First-principles data

## ordered W0.6Mo0.4 (R-3m, no. 166)
r2SCAN meta-GGA results
lattice constant a: 4.478 Å
lattice constant c: 13.70 Å
density: 15.56 g/cm³
mean distance to the nearest neighbour: 2.739 Å
shortest distance between two atoms: 2.738 Å